First-principles data

the conversion of an adsorbed C5 ring to adsorbed CCCCC on Ru(0001) (ring-C5: a ring of bare carbon atoms) was studied in harmonic transition-state theory on optB88-vdW//rev-vdW-DF2 (remark: the same calculation in rev-vdW-DF2 missed its lab check on barriers), where its log10(kf/s⁻¹) at 200 °C equals 9.9, its log10(kf/s⁻¹) at 300 °C equals 10.5, its log10(kf/s⁻¹) at 400 °C equals 10.9 and its log10(k_−1/s⁻¹), reverse step, T = 300 °C equals -4.7. the reaction CH3CH2OH* + Cl* → CH3CH2O* + HCl* on Mo(110) was studied in harmonic transition-state theory on rev-vdW-DF2 (remark: this method missed its lab check on barriers), where its log10 of the forward reaction rate per site in s⁻¹ at unit coverages and 200 °C equals 0.9, its log10 of the forward reaction rate per site in s⁻¹ at unit coverages and 300 °C equals 3.1, its log10 of the forward reaction rate per site in s⁻¹ at unit coverages and 400 °C equals 4.6 and its lg(k_rev/s⁻¹) at 300 °C, site-normalised, unit coverages equals 8.6.